Calculated properties

hydroxylated alpha-Al$_{2}$O$_{3}$ (1$\bar{1}$02) carrying 4.1 × 10¹⁴ terminal and 4.1 × 10¹⁴ bridging OH per cm², band of the bend of OH bonded to three Al (the 3rd highest in wavenumber of 4 such; one mode per cell) at the reacting site after the step O-H* + HfCl4 → O-HfCl3* + HCl, 1.2 nm² surface cell; DFT (PBEsol) (remark: not checked against measurements; the product may have lower forms); infrared intensity (per cell, field normal to the surface) 0.6 km/mol
OH-terminated α-quartz SiO$_{2}$(0001) (geminal silanols, 9.7 OH/nm²), etch step (*O)SiCl3 + HCl(g) → *OH + SiCl4(g) (HCl breaking the last Si-O back bond; once the site has reacted with 1 HCl), cell area 1.44 nm²; transition-state theory on r2SCAN+rVV10 (remark: this method missed its lab check on barriers; a higher saddle may lie on the way); log10 of the rate of crossing the barrier in s⁻¹ (from the gas at 1 Torr, per free site, 25 °C) -29.0; log10 of the rate of crossing the barrier in s⁻¹ (from the gas at 1 Torr, per free site, 250 °C) -15.7; log10 of the rate of crossing the barrier in s⁻¹ (from the gas at 1 Torr, per free site, 600 °C) -8.5; log10 of the rate constant of crossing the barrier in s⁻¹ (from the adsorbed state, 25 °C) -25.2; log10 of the rate constant of crossing the barrier in s⁻¹ (from the adsorbed state, 250 °C) -9.5; log10 of the rate constant of crossing the barrier in s⁻¹ (from the adsorbed state, 600 °C) -1.1
bare hexagonal La2O3(0001), surface O atom (bonded to 4 La; 1.0 Å below the adsorbate-free surface's top heavy atom) beside reacted SiH2Cl2 (split into ClH2Si (on La and O) and Cl (on La)), coverage 0.83 per nm²; PBEsol ΔSCF on r2SCAN+rVV10 geometries (remark: its lab check passed, but had no case like this; other products may be lower; a little less sure, as it converged slowly); core-level O 1s binding energy (from the vacuum level of the adsorbate-free surface, calibrated to one measured line) 533.26 eV
ordered Mg$_{0.75}$Cd$_{0.25}$Te (P$\bar{4}$3m), B dopant on a Cd site (BCd), ordered alloy; DD-RSH-CAM (remark: spin-orbit coupling matters here, and is left out; this method missed its lab check); transition level above valence band (+1/-1) 2.65 eV; transition level below conduction band (+1/-1) 0.71 eV
MgF$_{2}$ (110), ligand transfer F* + SiCl3(CH3) → Cl* + SiFCl2(CH3), which hands Cl to a top Mg atom (originally bonded to 5 F), 1.58 nm² supercell; ωB97M-V//r2SCAN+rVV10 (remark: r2SCAN+rVV10 missed its lab check on barriers); activation barrier (from the adsorbed state) 0.82 eV; transition-state energy (relative to the separated reactants) -0.11 eV; reverse barrier (from the adsorbed products) 0.60 eV
oxygen vacancy with F added, close to the interface between Al$_{2}$O$_{3}$ and Ga-terminated GaAs(001), 0.1 Å into the amorphous Al2O3 from interface 1, the upper cation-terminated (001) face of GaAs against Al2O3; r2SCAN meta-GGA (remark: one site in one model; includes a wider rearrangement of the stack; a lower structure may be missing; not checked against measurements); passivation reaction energy (negative if exothermic) exchanging atoms with F2 molecules (Fermi level at mid-gap of GaAs) -3.81 eV; passivation reaction energy (negative if exothermic) from HF, releasing 1/2 H2 (Fermi level at mid-gap of GaAs) -0.99 eV
NH-terminated TiN(111), with NH occupying all the next-layer N sites, band of the antisymmetric Ti-N stretch of NH bonded to three Ti (mixed with the antisymmetric Ti-N stretch of N bonded to Mo and three Ti; 13 modes per cell) at the reacting site after the step N-H* + MoO2Cl2 → N-MoO2Cl* + HCl, 0.9 nm² surface cell; DFT (PBEsol) (remark: such values missed their lab check in r2SCAN+rVV10; an idealized termination; the product may have lower forms; less sure, as it couples to atoms that were held); harmonic wavenumber (intensity-weighted mean) 430 cm-1
Ti:HfO$_{2}$ in the antipolar Pbca phase, 6.25 cation% Ti, on a (001) polar-phase template at +2% epitaxial strain, in its own energetically favored orientation, one Hf$_{30}$Ti$_{2}$O$_{64}$ quasirandom configuration; r2SCAN+rVV10; mean Bader charge of Ti 2.35 e; mean Bader charge of Hf 2.73 e; mean Bader charge of O -1.35 e
WO$_{3}$ (P2$_{1}$/c), Be dopant on a W site (BeW), at the chemical-potential limit giving the lowest formation energy, Δμ(Be) = -4.85 eV, Δμ(W) = -5.96 eV (elemental references); r2SCAN with HSE06 band edges (remark: not checked against measurements); formation energy with Fermi level at valence band top (charge +2) 3.02 eV; formation energy with Fermi level at valence band top (charge +1) 3.43 eV; formation energy with Fermi level at valence band top (charge -1) 7.12 eV; formation energy with Fermi level at valence band top (charge -2) 9.96 eV; formation energy with Fermi level at valence band top (charge -3) 11.66 eV; formation energy with Fermi level at valence band top (charge -4) 12.65 eV
oxidation of the In–P bond in the InP cluster model In(OH)$_{2}$(H$_{2}$O)-PH$_{2}$ by H$_{2}$O$_{2}$ in aqueous solution, 4 further explicit waters, etchant at 1 mol/L, a second alternative to the lowest path found, multistep oxidation; r2SCAN-D4/SMD//B3LYP-D4 (remark: this method missed its lab check; the metal has fewer neighbors than in many solids, so may react far more easily than its film; the metal may hold too few waters; ωB97M-V's barriers on metals are below measured ones); Gibbs energy barrier at 25 °C (largest rise from the reactants or any minimum reached first) 74.4 kJ/mol
Fd-3m Si with [Zn_Si] = 1.5×10²¹ cm⁻³ (3.12% of lattice sites), without spin-orbit coupling, periodic arrangement of neutral dopant atoms, undoped bulk r2SCAN cell dimensions; r2SCAN meta-GGA (remark: the same calculation in HSE06 missed its lab check); computed change in the band gap (undoped host with as many holes in jellium) 0.063 eV; optical effective mass (undoped host with as many holes in jellium) 0.438 m_e; unscreened plasma energy (undoped host with as many holes in jellium) 3.12 eV
rutile (TiO$_{2}$), Cu dopant on a Ti site (CuTi), total magnetic moment 1 μB for q = -2 and 0 μB for q = -3; r2SCAN meta-GGA (remark: depends on the cell's size; the host also self-traps holes; such barriers missed their lab check, and real ones can be far lower); Marcus capture barrier (hole capture at charge -3) 0.53 eV
h-BN, Mg–B complex (MgB–BN), at the measured lattice, charge +2, spin 1/2, about Cs symmetry, nucleus: B with 3 N at 1.43 to 1.48 Å, 2.52 Å from the atom with the most spin, mean of 2 alike; HSE06 hybrid DFT; quadrupole coupling eQVzz/h of ¹¹B 3.72 MHz; field-gradient asymmetry η 0.23; net spin on the atom (in its Voronoi cell) 0.012 electrons; net s spin on the atom (in its PAW sphere) 0.003 electrons; net p spin on the atom (in its PAW sphere) 0.008 electrons
polar o-phase (Pca21) ZrO$_{2}$ (010) film with 6 layers of metal ions and vacuum on both sides, polar c axis, 2 NH substituting for O per face in a 27 Å² surface cell; r2SCAN+rVV10 (remark: not checked against measurements; the bare film is only metastable; sensitive to the arrangement of H); change in ionisation energy from the bare film (from the bulk band edge, mean of both faces) -1.46 eV
NH2 adsorbed on Rh(111) precovered with 1.3 hfac per nm², 1.57 nm² cell, hfac: hexafluoroacetylacetonate; r2SCAN+rVV10//rev-vdW-DF2 (remark: the same calculation in rev-vdW-DF2 missed its lab check on clean surfaces; the slab's lower magnetic state isn't used; the clean surface's cell may differ in width); change in adsorption energy from the clean surface (positive if weaker) -0.22 eV
antiparallel bilayer of CdI2-type ZnBr2 on SnS2 sliding from AbC AcB to AbC BaC stacking, stacking listed bottom to top, anions in uppercase, layers strained to a common in-plane lattice constant; r2SCAN+rVV10 (remark: not checked against measurements; the shear stress is rough); peak interlayer shear stress (out of AbC AcB stacking) 265 MPa